Computed values

Calculations on brownmillerite-type Sr2In2O5 (-1.6% uniaxial strain along [100]) with DSH yield a computed Eg of 3.65 eV.

Calculations on Mg3ZnGe4As8 in P1 with rev-vdW-DF2 yield a computed Eg of 0.45 eV.

Calculations on Pd7Li in Fm-3m with PBEsol yield a lowest q = 0 optical phonon frequency ν_opt (minus sign if imaginary) of 98.67 1/cm.

Calculations on TiRu2IrAl2 in Cmmm with r2SCAN yield a ρ of 10.02 g/cm³, an average distance from each atom to its closest neighbor of 2.589 Å, a length of lattice vector a of 4.293 Å, a b-axis length of 12.64 Å, a c-axis length of 3.030 Å and an average of the 8 shortest interatomic distances from the Ir site of 2.618 Å.

Calculations on AgCuCdGeSe2S2 in C2 with PBEsol yield a cell volume per atom of 22.3 Å³/atom.

Calculations on SrCaAu2Zn in Imm2 (+2% uniaxial strain along [001]) with PET-MAD-S 1.6 (machine-learned potential) yield a cell volume per atom of 24.8 Å³/atom.

Calculations on WMoRu6 in P-6m2 with PET-MAD-S 1.6 (machine-learned potential) yield a c44 of 114.3 GPa, a Poisson's ratio (Voigt–Reuss–Hill average) of 0.299, a polycrystalline longitudinal sound velocity of 5.619 km/s, a polycrystalline shear wave velocity of 3.010 km/s and an elastic Debye temperature θD of 415.4 K.

Calculations on Pd6Pt2Ag in Immm with r2SCAN+SOC (remark: doubtful: it includes the strain energy of another functional's geometry) yield an energy relative to the composition-weighted average of Pt8Ag and Pd8Ag in their I4/mmm forms of -24.00 meV per atom.